Within PET-OMAD-S (machine-learned potential), the Al_Ge defect in Ti₄Co₇Ge₆ (space group Im3̄m) (1 in 12) is found to have a substitution energy of 0.34 eV.
Within DFT-PBEsol, Sn substituting for Si in orthorhombic MgSiN2 (space group Pna21) (1 in 8) (remark: doubtful: the cell isn't fully relaxed) is found to have a substitution energy of 3.97 eV.
Hf substituting for Ta in CsB2TaO6 (space group Pmn21) (1 in 4) was studied in DFT-HSE06 (remark: doubtful: it includes the strain energy of another functional's geometry), where its substitution energy equals 1.17 eV.
Within DFT-PBEsol, the Si_Sb defect (site 1 of 3) in In₂Ga₃AlSb₆ (space group P4̄m2) (1 in 12) is found to have a substitution energy of 0.92 eV.
The Mg_Hg defect in HgZn₂S₂Se (space group P3m1) (1 in 4) was studied in PET-OMat-S (machine-learned potential), where its substitution energy equals -2.68 eV.
Within DFT-PBEsol, the Co_Al defect (site 2 of 2) in ordered Sc₀.₃₇₅In₀.₃₇₅Al₀.₂₅N (space group P3m1) (1 in 4) is found to have a substitution energy of 4.64 eV.
The Sn_Bi defect in Cu₄BiP₁₀ (space group R3m) (1 in 4) was studied in PBEsol+D3(BJ) (remark: doubtful: it includes the strain energy of another functional's geometry), where its substitution energy equals -0.70 eV.
Within DFT-PBEsol, the P_Se defect (next to 3 Cd and 1 Hg) in ordered Cd₀.₇₅Hg₀.₂₅Se₀.₅Te₀.₅ (space group Pm) (1 in 8) is found to have a substitution energy of 1.59 eV.
Zn substituting for In in Hf5In2 (space group P-1) (1 in 8) was studied in MACE-MPA-0 (machine-learned potential), where its substitution energy equals 0.18 eV.
The Zr_Y defect (next to 3 P and 3 Te) in Y₈P₃Te₄Se (space group R3̄m) (1 in 16) was studied in DFT-r2SCAN, where its substitution energy equals 1.24 eV.
The Hf_Zr defect (3-fold site) in Zr₃AlC₂ MAX phase (1 in 24) was studied in PET-OMAD-S (machine-learned potential), where its substitution energy equals -0.05 eV.
Within MS1, the Pb_Na defect in Na₂AgP (space group Cmcm) (1 in 16) (remark: doubtful: it includes the strain energy of another functional's geometry) is found to have a substitution energy of 1.61 eV.
The Sn_Sb defect (site 1 of 2) in Sc₈BiSb₅ (space group I4̄) (1 in 10) was studied in AM05 (remark: doubtful: it includes the strain energy of another functional's geometry), where its substitution energy equals 0.60 eV.
Within PET-OMat-S (machine-learned potential), the Hf_Ti defect in Ti₆Al₂N (space group Fm3̄m) (1 in 24) is found to have a substitution energy of 0.27 eV.
The Li_Cu defect (6-fold site) in Cu₄GaP₁₀ (space group R3m) (1 in 8) was studied in r2SCAN+rVV10 (remark: doubtful: it includes the strain energy of another functional's geometry), where its substitution energy equals -0.53 eV.
The Ni_Si defect in triiron silicide (Fe₃Si) (space group Fm3̄m) (1 in 8) was studied in DFT-HSE06 (remark: doubtful: it includes the strain energy of another functional's geometry), where its substitution energy equals -0.24 eV.
Within DFT-r2SCAN, the Al_Zn defect (site 2 of 2) in Cs₂Zn₃S₄ (space group Ibam) (1 in 12) is found to have a substitution energy of 1.25 eV.
Zn substituting for Pd (site 1 of 4) in Ca2Pd9Bi (space group P4/mmm) (1 in 18) was studied in DFT-r2SCAN, where its substitution energy equals -0.05 eV.
Within PET-OMAD-S (machine-learned potential), the B_C defect in MgSc₂CSb (space group P2/m) (1 in 6) is found to have a substitution energy of 0.80 eV.
Ir substituting for Nb in ferroelectric LiNbO3 (space group R3c) (1 in 8) was studied in DFT-PBEsol, where its substitution energy equals 7.90 eV.
Au substituting for Co in CaCoSi (space group P4/nmm) (1 in 8) was studied in DFT-HSE06, where its substitution energy equals 0.41 eV.
The Hf_Ti defect (site 2 of 4) in Ti₉NbZn₂ (space group P4/mmm) (1 in 18) was studied in SG4 (remark: doubtful: it includes the strain energy of another functional's geometry), where its substitution energy equals 0.19 eV.
The Se_S defect in AgHS (space group C2/m) (1 in 16) was studied in SevenNet-l3i5 (machine-learned potential), where its substitution energy equals 0.28 eV.
The Be_Si defect in AlB2-type yttrium disilicide (1 in 16) was studied in DFT-PBEsol, where its substitution energy equals -0.57 eV.
Within DFT-HSE06, the S_C defect (site 2 of 2) in Hf₈C₃N₂ (space group C2/m) (1 in 6) (remark: doubtful: it includes the strain energy of another functional's geometry) is found to have a substitution energy of 0.79 eV.
Within DFT-HSE06, the Co_Ni defect in La₂Ni₂Ga (space group P4/mbm) (1 in 12) is found to have a substitution energy of 1.38 eV.
Cd substituting for In (site 1 of 3) in IrIn6 (space group P4/mmm) (1 in 24) was studied in DFT-HSE06, where its substitution energy equals 0.02 eV.
Within DFT-r2SCAN, Ta substituting for V in alpha-TeVO4 (space group P21/c) (1 in 8) is found to have a substitution energy of -1.27 eV.
Bi substituting for Sb (next to 3 Cr and 3 Fe) in CrFe3Sb4 (space group P-3m1) (1 in 16) was studied in TM (remark: doubtful: it includes the strain energy of another functional's geometry), where its substitution energy equals 0.03 eV.
Within MS-B86bl, the Cl_Se defect (site 6 of 7) in ordered TiPtS₀.₅Se₃.₅ (space group P3m1) (1 in 21) (remark: doubtful: it includes the strain energy of another functional's geometry) is found to have a substitution energy of -0.67 eV.
Sc substituting for W in hexagonal WC (space group P-6m2) (1 in 18) was studied in DFT-PBEsol, where its substitution energy equals 1.82 eV.
As substituting for Si (3-fold site) in ZrPtSi2 (space group Cmcm) (1 in 36) was studied in r2SCAN+D3(BJ)-ATM+SOC (remark: doubtful: it includes the strain energy of another functional's geometry), where its substitution energy equals 0.83 eV.